Crystal; Symmetry; Case; Functional; Remark; Result; experimental value
3R graphite (carbon); -; nanosheet, layer number N = 1; DFT-LDA; -; cleavage energy 0.15 J/m2; -
CoFe; #65; (100) surface plane, d_slab = 6.9 Å; DFT (PBE); -; net magnetic moment μ 2.26 μB per atom; -
Al2HfMoO8; #8; -; SCAN; -; electron band mass 2.00 mₑ; -
Fe3CoPt5Ni3; P2/m; neutral Pt-on-Ni antisite (next to 1 Co, 4 Fe and 7 Pt), 24-atom cell; DFT (PBE); -; "avg. 1NN radial relaxation around the defect (+ outward, − inward) 0.039 Å; largest displacement magnitude among host-lattice atoms 0.070 Å"; -
InGa4P3As2; #160; (11-20) surface plane, d_slab = 6.0 Å; DFT (PBEsol); -; E_vac − E_CBM 4.90 eV; -
W2SeTe3; #25; -; rev-vdW-DF2; -; electron band mass 0.48 mₑ; -
Nb2SSe3; #156; As-for-S substitution (As(S)), 1 out of 4; PBE+D3(BJ); -; "a-axis length 3.421 Å; c-axis lattice parameter 12.31 Å; mean dopant–neighbour distance over the 3 closest atoms 2.562 Å; relative change in volume per atom 0.727 %"; -
silicon(IV) oxide; #33; (100) surface plane, d_slab = 10.2 Å; BKS (force field); doubtful; surface energy γ 2.45 J/m2; SiO2 (amorphous, fused silica): mean surface energy = 0.3 J/m² (approximate, solid-vapour)
MgCd4Se5; Cm; -; DFT (PBE); -; volume per atom 29.2 A^3/atom; -
InGaN2; #156; -; DFT (PBEsol); -; "a-axis length 3.354 Å; c-axis lattice parameter 16.50 Å"; -
Ge3STe2; Cm; -; SevenNet-0 (machine-learned potential); doubtful: it relaxed to a cell whose proportions differ from the given one's by over 8%; lowest ω_opt(Γ) (< 0 if imaginary) 51.07 cm^-1; -
hafnium(IV) selenide; #164; Br-for-Se substitution (Br(Se)), -3% biaxial strain in the (0001) plane, 1/18 doping; PBE+D3(BJ); -; computed E_LUMO − E_HOMO 0.000 eV; -
dhcp K; P63/mmc; -; DFT (PBE); -; "density of electronic states g(E) within roughly 0.2 eV on either side of the Fermi level 0.796 states/eV per atom; mean magnitude of the group velocity on the Fermi surface 7.773 10⁵ m/s"; -
scheelite-type silver(I) perrhenate; -; -; PBE0@PBE; -; computed direct band gap 4.666 eV; -
B20 AlPt; P213; neutral Al vacancy, 32-atom cell, Pt-rich; r2SCAN meta-GGA; -; formation enthalpy 0.96 eV; -
MoPt; #51; -; DFT (PBEsol); -; formation energy -0.35 eV atom⁻¹; -
ScInN2; #123; (110) surface plane, d_slab = 4.6 Å; revPBE; -; computed bandgap energy 0.19 eV; -
PbSiC2; #156; neutral C-site vacancy (V(C)) (site 4 of 6), 36-atom supercell, referenced to the pure elements; DFT (PBEsol); -; formation enthalpy 2.82 eV; -
CsRbAgBiBr6; #99; -; PET-OMAD-S (machine-learned potential); -; formation energy -1.17 eV atom⁻¹; -
SrPdCdGa2; #129; (100) surface plane, d_slab = 4.4 Å; DFT (PBE); -; computed bandgap energy 0.00 eV; -
Al5P4As; #44; (100) surface plane, d_slab = 3.9 Å; r2SCAN meta-GGA; -; E_vac − E_CBM 3.63 eV; -
Zn4SSeTe2; #156; (11-20) surface plane, d_slab = 8.2 Å; DFT (PBEsol); -; E_vac − E_CBM 3.50 eV; -
KFe2S3; #63; neutral S-site vacancy (V(S)) (4-fold site), 24-atom supercell, referenced to the pure elements; MACE-MPA-0 (machine-learned potential); -; formation enthalpy 2.91 eV; -
Si2CGe; #156; (11-20) surface plane, d_slab = 3.5 Å; DFT (PBE); -; computed bandgap energy 0.63 eV; -